With r²SCAN, we obtain for a substitutional Ge impurity at the As site (Ge_As) in Al2 As1 P1 in R3m (1 out of 7) a substitution energy of 2.4 eV.